formula & space group & functional & net magnetization [Bohr magnetons per atom] \\
\hline
Sb2Si2SrY3Zn2 & R-3m & r2SCAN meta-GGA & 0.00 \\
MnO7V2 & P2_1 & r2SCAN+U & 0.00 \\
As3BGa2 & P4_2/mnm & r2SCAN meta-GGA & 0.00 \\
B18CsMg6Sc6 & P-62m & r2SCAN+rVV10 & 0.00 \\
SnS & R-3m & HSE06+D3 & 0.00 \\
Ba3O5Pb & P4/ncc & r2SCAN+rVV10 & 0.00 \\
PtTa3W5 & P4/nmm & r2SCAN meta-GGA & 0.00 \\
PdS2 & P-1 & r2SCAN+rVV10 & 0.00 \\